DFT results

| formula | case | functional | remark | adsorption energy E_ads before reaction (negative = exothermic) [eV] | ΔE (separated reactants → separated products) [eV] | energy change on forming the adsorbed products from the separated reactants [eV] | energy required to desorb the volatile reaction product [eV] |
|---|---|---|---|---|---|---|---|
| H-covered Si(111) with one adatom bound to each topmost Si | etch step (*Si)Ge(OH)3 + HF(g) → *SiH + GeF(OH)3(g) (HF breaking the last Ge-Si back bond), supercell cross-section 1.15 nm² | HSE06-D3(BJ)//r²SCAN+rVV10 | not checked against measurements | -0.56 | 0.17 | -0.13 | 0.31 |